Calculated properties

Within hybrid DFT (HSE06), Mo substituting for Al in α-alumina (charge -1, spin 1, about C3 symmetry, nucleus: Al with 6 O at 1.80 to 2.00 Å, 3.29 Å from the atom with the most spin, mean of 3 alike) (remark: the isotropic part lacks core polarization) is found to have a smallest-magnitude principal component of A(²⁷Al) of 5.72 MHz, a ²⁷Al principal hyperfine constant A<sub>ii</sub> (middle in magnitude) of 6.13 MHz and a largest-magnitude principal value of the ²⁷Al hyperfine tensor of 7.80 MHz.
Ga on Al's site next to interstitial H in wurtzite AlN (P63mc) (charge 0, spin 1/2, about Cs symmetry, nucleus: Al with 4 N at 1.90 to 1.92 Å and 1 H at 1.97 Å, 1.97 Å from the atom with the most spin, mean of 2 alike) was studied in hybrid DFT (HSE06) (remark: this charge is never the stable one; the isotropic part lacks core polarization), where its smallest-magnitude principal component of A(²⁷Al) equals -10.5 MHz, its ²⁷Al principal hyperfine constant A<sub>ii</sub> (middle in magnitude) equals -14.5 MHz and its largest-magnitude principal value of the ²⁷Al hyperfine tensor equals -14.6 MHz.